Simulation summary

Q: What does vdW-DF-cx give for V2FeCoPd6Ni6 (I-42m) (remark: doubtful: it includes the strain energy of another functional's geometry)?
A: The ΔH_mix relative to VFePd3Ni3 (P-4m2) and VCoPd3Ni3 (P-4m2) is 1.867 meV/atom.